First-principles data

Calculations on the Rh interstitial in gallium(III) nitride (charge +2, spin 1/2, about Cs symmetry, nucleus: Ga with 4 N at 1.92 to 1.96 Å, 3.88 Å from the atom with the most spin) with HSE06 hybrid DFT (remark: the isotropic part lacks core polarization) yield a gallium-69 hyperfine parameter along the principal axis of weakest coupling of 24.9 MHz, an intermediate-magnitude principal value of the ⁶⁹Ga hyperfine tensor of 25.4 MHz and a gallium-69 hyperfine parameter along the principal axis of strongest coupling of 37.3 MHz.

Calculations on Tc replacing Ga in β-gallium(III) oxide in C2/m, no. 12 (charge +2, spin 1, on the Ga site with 6 O at a mean 2.00 Å, about C1 symmetry, nucleus: Ga with 4 O at 1.81 to 1.93 Å, 3.4 Å from the atom with the most spin) with HSE06 hybrid DFT (remark: the isotropic part lacks core polarization) yield a gallium-69 hyperfine parameter along the principal axis of weakest coupling of 22.8 MHz, an intermediate-magnitude principal value of the ⁶⁹Ga hyperfine tensor of 23.0 MHz and a gallium-69 hyperfine parameter along the principal axis of strongest coupling of 29.4 MHz.